Within DFT (r2SCAN), LiMgAlF6 (P321, trigonal) is found to have an energy separation between the two highest valence bands of 0.00 eV. cerium disilicide (CeSi2) (I4_1/amd, tetragonal) was studied in DFT (r2SCAN), where its local magnetic moment on Ce equals 0.81 μ_B. Ba3CoTc2O9 (C2/m, monoclinic) was studied in r2SCAN+U, where its formation energy from the elements equals -2.39 eV/atom. Sc2HfPt2 (P4/mbm) was studied in DFT (r2SCAN), where its optical dielectric constant (real part, 633 nm) equals -6.5 and its ε″(633 nm) equals 18. Within DFT (r2SCAN), Ta5GeB2 (I4/mcm, tetragonal) is found to have a Ta 5d PDOS at E_F (states/eV/Ta atom) of 0.42, a Ge 4s PDOS at E_F (states/eV/Ge atom) of 0.012, a Ge 4p PDOS at E_F (states/eV/Ge atom) of 0.046 and a B 2p PDOS at E_F (states/eV/B atom) of 0.069. CaLa2ScSe4 (P2/m, monoclinic) was studied in r2SCAN+rVV10, where its elastic constant C46 equals 24.0 GPa. Within r2SCAN+rVV10, K6Br5Cl (C2/m) is found to have a volume per atom of 34.2 Å3/atom. Within r2SCAN+U, SrCuHg2F8 (P-1) is found to have a formation energy from the elements of -2.31 eV/atom. GdCoC (P4_2/mmc, tetragonal) was studied in DFT (r2SCAN), where its E_F-referenced center of mass of the occupied C 2p partial DOS equals -3.12 eV. Within r2SCAN+rVV10 shifted to the HSE06 gap, K3Pr2ErTe6 (C2/m) is found to have a refractive index at 589 nm normal to the ab plane of 2.60, a refractive index along the b axis at 589 nm of 2.95 and an a-axis refractive index at 589 nm of 2.95. Within r2SCAN+rVV10, Pd2PtSe6 (C2/m, monoclinic) is found to have an elastic constant C44 of 37.7 GPa, an elastic constant C55 of 9.4 GPa, an elastic constant C66 of 6.9 GPa, an elastic constant C15 of 1.0 GPa, an elastic constant C25 of 4.4 GPa and an elastic constant C35 of 17.6 GPa. LiLuP4O12 (C2/c, monoclinic) was studied in DFT (r2SCAN), where its per-atom electron population of the occupied Lu(5d) states equals 1.1, its mean energy of the filled lutetium 5d states measured from the valence band edge equals -3.34 eV, its per-atom electron population of the occupied Lu(4f) states equals 14, its mean energy of the filled lutetium 4f states measured from the valence band edge equals -1.34 eV, its per-atom electron population of the occupied P(3p) states equals 1.1 and its mean energy of the filled phosphorus 3p states measured from the valence band edge equals -5.50 eV.